First-principles data

## a-In–Ga–Zn–O with cation ratio In:Ga:Zn = 4:2:3, O atom (bonded to 4 In at 2.12 to 2.46 Å), quenched, defect-free, sample ID 2
HSE06 on r2SCAN geometries results
remark: such values missed their lab check; a learned potential made the glass
¹⁷O quadrupole coupling C_Q (eQV_zz/h): 5.67 MHz

## a-InGaZnO<sub>4</sub> cooled at a rate of 270 × 10¹² K/s, O atom (bonded to 3 In and 1 Ga at 1.86 to 2.45 Å), quenched, defect-free, sample ID 1
r2SCAN with semicore states results
remark: such values missed their lab check; a learned potential made the glass
¹⁷O quadrupole coupling C_Q (eQV_zz/h): 3.20 MHz

## a-In–Ga–Zn–O with cation ratio In:Ga:Zn = 1:2:1, O atom (bonded to 2 In and 2 Ga; to 1 In and 2 Ga without the defect; 3.10 Å from the defect) at an O vacancy holding one H (charge +1; as H on metal; the missing O was bonded to 1 In and 2 Ga; nearest metals Ga at 1.9 Å, In at 2.0 Å, Ga at 2.9 Å, In at 3.1 Å and Zn at 3.3 Å)
r²SCAN results
remark: such values missed their lab check; a learned potential made the glass; includes a lasting rearrangement of the glass
¹⁷O quadrupole coupling C_Q (eQV_zz/h): 2.98 MHz
η (EFG): 0.42

## a-In–Ga–Zn–O with cation ratio In:Ga:Zn = 1:1:4, O atom (bonded to 2 In, 1 Ga and 1 Zn; 2.72 Å from the defect) at interstitial H (charge -1; as H on metal; nearest metals Ga at 1.6 Å, Zn at 2.6 Å, Zn at 2.9 Å, Zn at 3.0 Å and Zn at 3.0 Å)
r²SCAN results
remark: such values missed their lab check; a learned potential made the glass; usually not the lowest form at this charge
¹⁷O quadrupole coupling C_Q (eQV_zz/h): -1.62 MHz
η (EFG): 0.48

## amorphous In-Ga-Zn oxide (In:Ga:Zn = 1:3:6), O atom (bonded to 1 In and 2 Zn at 1.97 to 2.11 Å), defect-free, quenched sample 3
r²SCAN results
remark: such values missed their lab check; a learned potential made the glass
¹⁷O quadrupole coupling C_Q (eQV_zz/h): 4.57 MHz
η (EFG): 0.63

## amorphous In-Ga-Zn oxide (In:Ga:Zn = 1:1:2), O atom (bonded to 1 In and 3 Zn; 2.69 Å from the defect) at interstitial H (charge -1; as H on metal; nearest metals In at 1.8 Å, In at 2.0 Å, In at 2.9 Å, Zn at 3.0 Å and Zn at 3.0 Å)
r²SCAN results
remark: such values missed their lab check; a learned potential made the glass; usually not the lowest form at this charge; includes a lasting rearrangement of the glass
¹⁷O quadrupole coupling C_Q (eQV_zz/h): 1.98 MHz
η (EFG): 0.36

## amorphous In-Zn oxide (In:Zn = 1:5), O atom (bonded to 2 In and 2 Zn; 2.83 Å from the defect) at an O vacancy holding two H (charge +2; as one H on metal and a hydroxyl; the missing O was bonded to 3 In; nearest metals In at 2.1 Å, In at 2.2 Å, In at 2.9 Å, Zn at 3.5 Å and In at 3.6 Å)
HSE06 on r2SCAN geometries results
remark: such values missed their lab check; a learned potential made the glass; the sign means little, as η is near 1
¹⁷O quadrupole coupling C_Q (eQV_zz/h): -2.05 MHz

## amorphous In-Ga-Zn oxide (In:Ga:Zn = 1:3:2), O atom (bonded to 1 In, 1 Ga and 1 Zn; 3.91 Å from the defect) at an O vacancy holding two H (charge 0; as two H on metals; the missing O was bonded to 1 In, 1 Ga and 2 Zn; nearest metals Zn at 1.7 Å, Ga at 1.9 Å, Zn at 2.3 Å, In at 2.4 Å and Zn at 3.5 Å)
r²SCAN results
remark: such values missed their lab check; a learned potential made the glass
¹⁷O quadrupole coupling C_Q (eQV_zz/h): 5.24 MHz
η (EFG): 0.50

## a-In–Ga–Zn–O with cation ratio In:Ga:Zn = 2:1:2, O atom (bonded to 1 Ga and 3 Zn; 2.94 Å from the defect) at interstitial H (charge -1; as H on metal; nearest metals Zn at 1.5 Å, Zn at 1.9 Å, Zn at 2.3 Å, In at 2.7 Å and Zn at 3.3 Å)
r²SCAN results
remark: such values missed their lab check; a learned potential made the glass; usually not the lowest form at this charge; includes a lasting rearrangement of the glass
¹⁷O quadrupole coupling C_Q (eQV_zz/h): -2.72 MHz
η (EFG): 0.71

## a-In–Ga–Zn–O with cation ratio In:Ga:Zn = 4:1:1, O atom (bonded to 3 In and 1 Ga; 3.22 Å from the defect) at an O vacancy (charge 0; the missing O was bonded to 3 In and 1 Zn; nearest metals In at 1.7 Å, In at 2.1 Å, Zn at 2.3 Å, In at 2.4 Å and Zn at 3.3 Å)
LAK on r2SCAN geometries results
remark: such values missed their lab check; a learned potential made the glass; it may ionize in a larger cell
¹⁷O quadrupole coupling C_Q (eQV_zz/h): 1.80 MHz

## a-In-Ga-O (cation ratio In:Ga = 1:2), O atom (bonded to 2 In and 1 Ga; 3.11 Å from the defect) at an O vacancy holding one H (charge +1; as H on metal; the missing O was bonded to 4 In; nearest metals In at 2.1 Å, In at 2.2 Å, In at 2.3 Å, Ga at 3.3 Å and In at 3.6 Å)
r²SCAN results
remark: such values missed their lab check; a learned potential made the glass
¹⁷O quadrupole coupling C_Q (eQV_zz/h): 5.96 MHz
η (EFG): 0.89

## amorphous In-Ga-Zn oxide (In:Ga:Zn = 2:2:1), O atom (bonded to 2 In, 1 Ga and 1 Zn; 3.21 Å from the defect) at interstitial H (charge -1; as H on metal; nearest metals Zn at 1.8 Å, In at 1.8 Å, Ga at 2.5 Å, Ga at 3.1 Å and In at 3.2 Å)
LAK on r2SCAN geometries results
remark: such values missed their lab check; a learned potential made the glass; usually not the lowest form at this charge; the sign means little, as η is near 1
¹⁷O quadrupole coupling C_Q (eQV_zz/h): -1.88 MHz

## amorphous In-Ga-Zn oxide (In:Ga:Zn = 3:1:2), O atom (bonded to 2 In and 1 Ga at 1.83 to 2.11 Å), defect-free, quenched sample 2
HSE06 on r2SCAN geometries results
remark: such values missed their lab check; a learned potential made the glass
¹⁷O quadrupole coupling C_Q (eQV_zz/h): -4.78 MHz

## amorphous In2O3, O atom (of a hydroxyl; neighbours In at 2.19 Å (which has 5 O), In at 2.24 Å (7 O), In at 2.28 Å (6 O); H at 1.004 Å; 1.0 Å from the defect) at interstitial H (charge -1; as a hydroxyl; nearest metals In at 2.4 Å, In at 2.5 Å, In at 2.6 Å, In at 2.8 Å and In at 3.1 Å)
r²SCAN results
remark: such values missed their lab check; a learned potential made the glass; the structure isn't a minimum in HSE06; metals trap two of the electrons, and in HSE06 such forms are almost never as stable as charge +1; includes a lasting rearrangement of the glass
¹⁷O quadrupole coupling C_Q (eQV_zz/h): -3.36 MHz
η (EFG): 0.66

## a-In–Ga–Zn–O with cation ratio In:Ga:Zn = 2:1:3, O atom (bonded to 2 In, 1 Ga and 1 Zn; 2.81 Å from the defect) at an O vacancy holding two H (charge 0; as two H on metals; the missing O was bonded to 1 In, 1 Ga and 2 Zn; nearest metals Ga at 1.9 Å, Zn at 2.1 Å, Zn at 2.1 Å, In at 2.4 Å and Zn at 3.3 Å)
r²SCAN results
remark: such values missed their lab check; a learned potential made the glass
¹⁷O quadrupole coupling C_Q (eQV_zz/h): 3.07 MHz
η (EFG): 0.44

## a-In-Zn-O (cation ratio In:Zn = 1:3), O atom (bonded to 1 In and 3 Zn; 2.76 Å from the defect) at an O vacancy holding two H (charge +2; as one H on metal and a hydroxyl; the missing O was bonded to 2 In and 2 Zn; nearest metals Zn at 1.8 Å, Zn at 2.3 Å, In at 2.5 Å, In at 2.6 Å and Zn at 2.8 Å)
LAK on r2SCAN geometries results
remark: such values missed their lab check; a learned potential made the glass; the sign means little, as η is near 1
¹⁷O quadrupole coupling C_Q (eQV_zz/h): 0.99 MHz